DFT results

compound, space group, system, method, remark, formation energy [eV]
BaSrAl4O8, Imm2, "neutral O vacancy (site 2 of 3), 28-atom cell, from the pure elements", SevenNet-l3i5 (machine-learned potential), -, 6.2
LiSr4B3N6, Im-3m, "neutral Sr vacancy, 28-atom cell, from the pure elements", r2SCAN+D3(BJ)-ATM, -, 7.1
Mg₄Ag₃, "R3̄, #148", "neutral silver vacancy, 28-atom supercell, Ag-rich conditions", DFT-r2SCAN, -, 0.8
Cs₃RbCd₂Pb₂, "Pm, #6", "neutral lead vacancy (site 2 of 2), 32-atom supercell, referenced to the pure elements", DFT-PBEsol, doubtful, 1.4
In4GaAl3N8, Cm, "neutral Ga-on-Al antisite (site 1 of 3), 32-atom cell, from the pure elements", DFT-HSE06, doubtful: it includes the strain energy of another functional's geometry, 1.8
BaPt₄In, "F4̄3m, #216", "neutral indium on the platinum site, 24-atom supercell, referenced to the pure elements", MACE-MPA-0 (machine-learned potential), -, 0.0
Pb₃SSe₂, "P1̄, #2", "neutral lead vacancy (site 1 of 4), 24-atom supercell, referenced to the pure elements", DFT-HSE06, doubtful: it includes the strain energy of another functional's geometry, 2.7
BaGaGeH, "P3m1, #156", "neutral hydrogen vacancy, 36-atom supercell, referenced to the pure elements", DFT-PBEsol, -, 0.6
Cd5B3O9Cl, Cm, "neutral O vacancy (site 2 of 5), 36-atom cell, from the pure elements", DFT-HSE06, -, 4.8
InGa₃S₄, "R3m, #160", "neutral sulfur vacancy (site 1 of 4), 32-atom supercell, referenced to the pure elements", PBEsol+D3, doubtful: it includes the strain energy of another functional's geometry, 3.5
Fe₆CoPtNi₄, "Cm, #8", "neutral platinum on the nickel site (site 3 of 4), 36-atom supercell, referenced to the pure elements", DFT-r2SCAN, -, -0.5
Sc₂ZnAl₃, "Pmm2, #25", "neutral scandium vacancy (next to 10 Al, 2 Sc and 2 Zn), 36-atom supercell, referenced to the pure elements", DFT (LDA), doubtful: it includes the strain energy of another functional's geometry, 3.1
K₂AlH₅, "P4/mmm, #123", "neutral copper interstitial, 32-atom supercell, referenced to the pure elements", PET-OMat-S (machine-learned potential), -, 1.7
CuGaSiO₄, "I2₁2₁2₁, #24", "neutral copper vacancy, 28-atom supercell, referenced to the pure elements", MS-PBEl, doubtful: it includes the strain energy of another functional's geometry, -1.1
Zr₃IrRh₂Zn₃, "P31m, #157", "neutral rhodium vacancy, 27-atom supercell, referenced to the pure elements", BLYP, doubtful: it includes the strain energy of another functional's geometry, 2.3
Sr₂Au₄Ga₃Al, "P4̄m2, #115", "neutral gallium on the gold site (site 1 of 3), 30-atom supercell, referenced to the pure elements", r2SCAN+D4, doubtful: it includes the strain energy of another functional's geometry, 0.2